Computed values

At the PBE+D3(BJ) level, ordered Hf0.5Zr0.5Cl4 (No. 3) (under biaxial strain of -0.75% in the (001) plane) (remark: doubtful) shows an electron effective mass of 5.62 m₀.

According to MACE-MPA-0 (machine-learned potential), ZrP2S6 (No. 43) (remark: without LO-TO splitting) has a top zone-centre optical mode of 544 cm⁻¹.

According to r2SCAN+rVV10, TiMoCN (R3m) has a density of electronic states g(E) within roughly 0.2 eV on either side of the Fermi level of 0.369 states/eV per atom and an average electron speed at the Fermi level of 5.494 10⁵ m/s.

At the PBEsol level, InScO3 (No. 156) shows a shear modulus (VRH average) of 40.94 GPa, a polycrystalline Young's modulus (Hill) of 112.7 GPa, a C11 of 273.4 GPa, a C12 of 160.9 GPa and a C13 of 100.4 GPa.

According to PBEsol, ZrSnGe2O8 (No. 10) has an electron effective mass of 0.28 m₀.

According to SCAN, ordered GeZr0.5Hf0.5O3 (No. 38) (remark: doubtful: it includes the strain energy of another functional's geometry) has a formation enthalpy of -2.6 eV atom⁻¹.

According to rSCAN, Hf2CN (No. 166) has a density of electronic states g(E) within roughly 0.2 eV on either side of the Fermi level of 0.213 states/eV per atom.

According to PBEsol, ordered Mg0.75Zn0.25S (No. 187) has a theoretical minimum direct energy gap of 1.618 eV.

At the RPBE level, PtCu2 (No. 58) (constrained to the PtGe2 lattice) shows a density of electronic states g(E) within roughly 0.4 eV on either side of the Fermi level of 0.659 states/eV per atom.

At the PBE level, La2ScAl3O9 (No. 164) shows a formation enthalpy of -3.1 eV atom⁻¹.

According to PBE+U, CoNbF7 (No. 11) has a mean atomic volume of 15 Å3/atom.

At the PBEsol level, TiTa2Si6 (No. 21) shows a lattice constant a of 4.726 Å, a b-axis length of 8.215 Å, a c lattice constant of 6.550 Å, a mass per unit volume of 7.552 g cm⁻³ and an average nearest-neighbor distance ⟨d_NN⟩ of 2.553 Å.

According to PBE+D3(BJ), TeSe (No. 154) (+1.6% biaxial (0001) strain at constant perpendicular cell length) has a theoretical band gap E_g of 0.2 eV. Experimentally, unstrained Se0.5Te0.5 (alloy, P3121) has an optical gap of 0.75 eV (approximate, nominal composition, optical absorption).

At the SevenNet-0 (machine-learned potential) level, ordered Sc0.5In0.5N (No. 8) shows a mean atomic volume of 15 Å3/atom.

According to PBE+D3(BJ)-ATM, HfSiO4 (I41/amd) has a direction-averaged optical dielectric constant of 3.952, a long-wavelength index of refraction (isotropic average) of 1.988 and an optical birefringence (extraordinary minus ordinary) of 0.060. As measured, HfSiO4 (phase not stated) has an electronic permittivity of 3.8.

At the vdW-DF-cx level, D03 Fe3Ga (No. 225) (alternating spin-up and spin-down (110) planes) (remark: doubtful: it includes the strain energy of another functional's geometry) shows an energy relative to the ferromagnetically initialized state of 110.8 meV per Fe atom.

At the LDA level, Al2NP (No. 156) (remark: doubtful) shows a C44 of 54.56 GPa, a Poisson's ratio ν_H in the Hill approximation of 0.278, a hardness (Vickers, empirical estimate) of 9.381 GPa, a polycrystalline longitudinal sound velocity of 8.464 km/s, a polycrystalline transverse sound velocity of 4.696 km/s and a Debye temperature derived from elastic moduli of 637.5 K.

According to r2SCAN, low quartz (SiO2) (under biaxial strain of +0.8% in the (0001) plane) has an E_strain of 0.205 meV per atom and a mean in-plane stress σ_∥ (positive = tensile) of 0.752 GPa.

According to rSCAN, a freestanding sheet of SnO (+2% in-plane uniaxial strain perpendicular to the shortest lattice vector) (remark: doubtful: it relaxed to a cell whose proportions differ from the given one's by over 8%) has a conduction band minimum below the vacuum level of 2.8 eV.

At the LDA level, rhombohedral Sb (under biaxial strain of -1.5% in the (10-10) plane) (remark: doubtful: the k-mesh, or the interpolation on it, may be too coarse) shows a density of electronic states g(E) within roughly 0.2 eV on either side of the Fermi level of 0.083 states/eV per atom.

According to HSE06, W2TiVO8 (No. 71) (under biaxial strain of -2.4% in the (001) plane) (remark: not the ground state) has a largest local spin magnetic moment μ_spin of 1.461 μ_B.

According to MACE-MPA-0+D3(BJ) (machine-learned potential), ordered ZrGe0.5Si0.5O4 (No. 82) (-2.4% uniaxial deformation along [110]) has an E_strain of 5.294 meV per atom and a longitudinal stress in uniaxial tension (+) or compression (−) of -6.795 GPa.

According to LDA, InGaO3 (No. 148) has an electron effective mass of 0.16 m₀.

At the PBE level, Pb6S3Se2Te (No. 123) shows a mean atomic volume of 30 Å3/atom.